Computed values

transition-state theory on rev-vdW-DF2//r2SCAN+rVV10 run on Cu2O(100) with 5.6 bridging OH per nm² (a model of copper's native oxide), (2,4-dimethylpentadienyl)(ethylcyclopentadienyl)ruthenium adsorbed, 1.43 nm² cell, gas at 10 Pa (remark: not checked against measurements; crowded by its periodic images) finished: log10 of the equilibrium fractional coverage of the molecular (non-dissociated) precursor state at 250 °C, ignoring its reactions = -6.0
RPBE on rescaled r2SCAN geometries run on PtAl (space group P213), free-standing 0.49 nm thick (100) film, 4 atomic layers, both faces Al/Pt-terminated and cut 0.92 Å above the next Al/Pt layer, 300 K, current along the less conductive in-plane <100> axis (remark: not checked against measurements) finished: width-normalized ballistic conductance = 4.25 G₀/nm, Sharvin conductance per unit cross section GSh/A = 0.666 ×10¹⁵ S/m², conductance per unit cross section relative to bulk in the ballistic limit = 2.87, σ/σ_bulk in the constant relaxation time approximation with τ = τ_bulk = 3.72
harmonic transition-state theory on rev-vdW-DF2 run on the reaction Al(N(CH3)2)2Cl* → Al(N(CH3)2)2* + Cl* on Al-terminated RuAl(100) (remark: this method missed its lab check on barriers) finished: 200 °C forward rate constant, log10(k/s⁻¹) = 6.2, 300 °C forward rate constant, log10(k/s⁻¹) = 7.4, 400 °C forward rate constant, log10(k/s⁻¹) = 8.3, base-10 logarithm of the per-site reverse rate constant in s⁻¹ at 300 °C and unit coverages = 11.0, log10 of the reaction probability per gas-surface collision at 300 °C = 0.0
LAK run on B4 Os3 Sc1 (space group Cmcm, orthorhombic), r2SCAN structure, axes a < c < b finished: resistivity–mean free path product for transport along a, constant-λ approximation = 22.2 ×10⁻¹⁶ Ω m², b-axis ρ₀λ figure of merit in the constant-mean-free-path approximation = 388 ×10⁻¹⁶ Ω m², resistivity–mean free path product for transport along c, constant-λ approximation = 18.5 ×10⁻¹⁶ Ω m², resistivity × mean free path (constant MFP, based on direction-averaged conductivity) = 29.5 ×10⁻¹⁶ Ω m²
rev-vdW-DF2//r2SCAN+rVV10 run on OH-terminated amorphous SiO₂ (4.1 OH nm⁻²), RuO4 adsorbed, 1.45 nm² cell (remark: not checked against measurements; one patch of a glass that a learned potential made; the slab has a lower form) finished: molecular E_ads, negative for exothermic adsorption = -0.49 eV
r2SCAN-D4/SMD//B3LYP-D4 run on reaction in water with H₂O₂ and Zr(OH)₃(OSi(OH)₃) as reactants and Zr(OH)₃(OOH) and Si(OH)₄ as products, undissociated molecules at 1 mol/L in pure water, no explicit solvent (remark: checked against only a few measurements) finished: reaction Gibbs energy ΔrG at 25 °C = 2.1 kJ mol⁻¹
HISS run on rutile TiO₂ (space group P4₂/mnm, tetragonal), Ag substitutional on Ti (Ag_Ti), net spin 0 μB at charge -1 and 1 μB at charge -2, in a metastable form at charge -2 (remark: the spin is unsure; a lower electronic state was found; depends on the cell's size; such values missed their lab check) finished: photon energy of vertical emission on electron capture at charge -1, if radiative = 1.37 eV, E_abs for electron photoemission to the conduction band from q = -2 (vertical) = 3.85 eV
DFT (LDA) run on polar orthorhombic (Pca21) HfO₂ with La on 6.25% of the cation sites and compensating vacancies on 1.56% of the O sites, (111) film at +2% biaxial strain, one quasi-random Hf30La2O63 cell (remark: not checked against measurements) finished: lattice parameter a = 5.251 Å, b-axis lattice parameter = 5.045 Å, c-axis lattice constant = 5.075 Å
transition-state theory on r2SCAN+rVV10 run on 4H-SiC(0001), with one OH on each top Si atom, MoO2Cl2 adsorbed, 0.98 nm² cell (remark: not checked against measurements; on the hexagonally stacked one of this polytype's two terraces) finished: log10 k_des (k_des in s⁻¹) for desorption of the intact molecule at 150 °C = 12.4
harmonic transition-state theory on RPBE//rev-vdW-DF2 run on COOH* dissociation to COH* + O* at the (111) surface of copper (remark: probably too high; only an estimate, as no saddle converged) finished: 200 °C forward rate constant, log10(k/s⁻¹) = -10.0, 300 °C forward rate constant, log10(k/s⁻¹) = -5.8, 400 °C forward rate constant, log10(k/s⁻¹) = -2.9, base-10 logarithm of the per-site reverse rate constant in s⁻¹ at 300 °C and unit coverages = 8.0
r2SCAN+rVV10//rev-vdW-DF2 run on CCHCHCHCH(C)O adsorbate on Ru(101̄1) (remark: the same calculation in rev-vdW-DF2 missed its lab check) finished: ΔEf (vs. CH₄(g), H₂O(g), H₂(g)) = 5.87 eV
HSE06 on r2SCAN geometries run on InGaZnO₄ in the amorphous phase, In atom (bonded to 5 O at 2.05 to 2.37 Å), defect-free, quenched sample 5 (remark: such values missed their lab check, which had only other elements; a learned potential made the glass) finished: quadrupole coupling constant C_Q of ¹¹⁵In = -268 MHz
hybrid DFT (HSE06) run on boron interstitial embedded in the layer of an unsupported 2H-WS₂ monolayer (remark: the same atoms are lower as another defect; such sites, shapes and spins missed their lab check) finished: spin magnetic moment per supercell, charge state -1 = 0.0 μB, distance from B to the nearest W atom, charge state q = -1 = 2.09 Å, QB(B) at q = -1 = 0.19 e
DFT (PBEsol) run on Sn-doped m-HfO₂ (P21/c), 18.8 cat% Sn, stress-free, one quasi-random Hf26Sn6O64 cell (remark: not checked against measurements) finished: energy relative to the polar o-phase (Pca2_1) = -45.0 meV per formula unit
HSE06-D3(BJ)//r2SCAN+rVV10 run on H-covered Si(001)-2×1 with unrebonded SB steps, reaction H* + H* → H2(g) (recombinative desorption) at two neighbouring atoms of a step's edge (Si-H and Ge-H), 4.73 nm² cell (remark: not checked against measurements; a state with two lone dangling bonds may have a lower, spin-polarized form; its electronic state is in doubt) finished: energy change of reaction, final state = separated products = 2.06 eV
B2GP-PLYP-D3(BJ)//ωB97X-D3(BJ) run on the gas-phase dissociative electron attachment e⁻ + Ir(MeCp)(chd) → Ir(chd) + MeCp⁻, chd: 1,3-cyclohexadiene (remark: not checked against measurements) finished: thermodynamic energy threshold E_thr at 0 K = 4.07 eV
rev-vdW-DF2 run on Pt on Mo's site beside an adatom of H in free-standing monolayer 2H-MoS2 (remark: such values missed their lab check) finished: (0/−1) thermodynamic transition level above the valence band edge = 1.30 eV, (0/−1) thermodynamic transition level below the conduction band edge = 0.43 eV, Fermi-level position of the 0/-1 charge-state transition, with the vacuum level as zero = -4.86 eV
DFT (r2SCAN) run on Ir (space group Fm3̄m, cubic), Ti_Ir-N_i pair, 108-site supercell (remark: not checked against measurements) finished: maximum binding energy among the configurations examined (attraction positive) = 0.346 eV
r2SCAN-D4/SMD//B3LYP-D4 with no outer waters run on reaction of [WOF₃(OH)(H₂O)] with HF in water to give [WOF₄(H₂O)] and H₂O (remark: not checked against measurements, and ωB97M-V/SMD's mean absolute error on binding constants is 8.1 log units) finished: log10(Keq) at T = 25 °C = 2.3
RPBE//rev-vdW-DF2 run on splitting of chemisorbed AlClF₂ into adsorbed AlF₂ and a chlorine adatom on Al-terminated Al₃Ti(110) finished: reaction barrier measured from the adsorbed reactant = 0.40 eV, transition-state energy relative to the gas-phase reactant = -1.11 eV
HSE06 ΔSCF on r2SCAN geometries run on a-InGaZnO (In:Ga:Zn = 3:2:1), In atom (neighbours O at 2.14, 2.16, 2.16, 2.18 and 2.24 Å; nearest metal Ga at 3.12 Å; 2.05 Å from the defect) at an O vacancy (charge +2; the missing O was bonded to 2 In and 1 Ga; nearest metals In at 2.0 Å, In at 2.4 Å, Ga at 2.6 Å, Ga at 3.0 Å and Ga at 3.4 Å) (remark: not checked against measurements; a learned potential made the glass; without the cell's charged background, about 0.2 eV higher per unit of positive charge) finished: XPS chemical shift ΔEb of the In 3d level relative to its mean in the defect-free film = 0.43 eV
DFT (LDA) run on anion-substituted WZ Al₀.₆₇Sc₀.₃₃N ([As] = 4.17% of anions), stress-free, one quasi-random Al32Sc16N46As2 cell (remark: the same calculation in r2SCAN+rVV10 missed its lab check) finished: kt2 (electromechanical coupling) = 15.4 %
r2SCAN + T-matrix and Boltzmann transport run on diamond (C), substitutional Cr atom (Cr_C), neutral, 2 unpaired electrons (remark: this method missed its lab check; leaves out scattering by the defect's spin or reorientation) finished: lattice thermal conductivity at 300 K for a defect concentration of 1 × 10¹⁷ cm⁻³ = 2320 W m⁻¹ K⁻¹, lattice component of the thermal conductivity at 300 K with 1 × 10¹⁸ defects per cm³ = 2160 W m⁻¹ K⁻¹, lattice heat conductivity for 1 × 10¹⁹ defects per cubic centimeter at 300 K = 1510 W m⁻¹ K⁻¹, lattice thermal conductivity at 300 K for a defect concentration of 1 × 10²⁰ cm⁻³ = 572 W m⁻¹ K⁻¹
binary-encounter-Bethe (BEB) theory on Hartree-Fock orbitals with an ωB97M-V threshold run on gaseous GaH2(SiMe3), name: dihydrido(trimethylsilyl)gallium (remark: not checked against measurements) finished: total ionisation cross section σ_ion for 10 eV electrons = 0.252 Å², total ionisation cross section σ_ion for 12 eV electrons = 0.834 Å², total ionisation cross section σ_ion for 15 eV electrons = 2.40 Å², total ionisation cross section σ_ion for 20 eV electrons = 6.27 Å², total ionisation cross section σ_ion for 30 eV electrons = 11.4 Å², total ionisation cross section σ_ion for 50 eV electrons = 15.4 Å²